WC predicts that Ge5 Se12 Sn1 (C2, #5) (remark: doubtful: it includes the strain energy of another functional's geometry) has an E_form of -0.2 eV atom⁻¹. GGA-PBEsol gives Mn2 O6 Zn1 (P3̄1m, #162) an E_form of -1.4 eV atom⁻¹. MACE-MPA-0 (machine-learned potential) predicts that Sc2FeRuCo4C2 (I4/mmm) has an E_form of -0.3 eV atom⁻¹. GGA-PBEsol gives Ti4C2SnPb (P2/m) an E_form of -0.7 eV atom⁻¹. r2SCAN+SOC predicts that Ag6 Ba3 Ga8 Pd2 Sr1 (Fmm2, #42) (remark: doubtful: it includes the strain energy of another functional's geometry) has an E_form of -0.4 eV atom⁻¹. r²SCAN gives Mo1 O8 V1 W2 (Cmm2, #35) an E_form of -2.2 eV atom⁻¹. mBEEF predicts that Cu3 Sr1 (R3̄m, #166) has an E_form of -0.1 eV atom⁻¹. DFT-LDA predicts that Cr1 Se6 Ta2 (C2/m, #12) (remark: doubtful: it includes the strain energy of another functional's geometry) has an E_form of -0.6 eV atom⁻¹. GGA-PBEsol gives Ge2 Mn1 Ni4 Si4 (C2, #5) an E_form of -0.2 eV atom⁻¹. GGA-PBEsol gives Mg1 O2 Sc6 Zn1 (Fm3̄m, #225) an E_form of -1.4 eV atom⁻¹. HSE gives Ge2 Mn1 Ni1 Y1 (I4̄m2, #119) (remark: doubtful: it includes the strain energy of another functional's geometry) an E_form of -0.6 eV atom⁻¹. GGA-PBEsol gives Rh1 Ta5 (Cmmm, #65) an E_form of -0.2 eV atom⁻¹.